Computed values

According to r²SCAN+rVV10, hexagonal NdGa2(10-12) on top of tetragonal CdZnTe2(100) [zincblende (110)] has a shortest nearest-neighbour distance across the interface of 2.63 Å and an interface dipole of -1.22 eV.